Calculations on a (11-20)-oriented surface of TbGa2 in P6/mmm (d_slab = 4.2 Å) with DFT-PBEsol yield a surface energy of 1.3 J/m2.